DFT results

Formula  Case  Method  Remark  Free-surface segregation energy from a substitutional site in bulk NiSi2 (negative if bound) (antisite atom on the NiSi2 fracture surface) [eV]
Ni replacing Si at the NiSi2(111)/α-quartz SiO2(0001) coincidence interface (Si-terminated NiSi2, O-terminated SiO2)  one antisite atom per 0.88 nm², 7:4 coincidence of surface cells, 19.1° rotation, SiO2 strained by 2.4% and 2.4%  r²SCAN  not checked against measurements; an idealized interface, with no sites tried inside the SiO2; the partner has distorted; a lower, rearranged form isn't counted; the conductor would break within itself first; the bare oxygen-rich face may have a lower form  0.11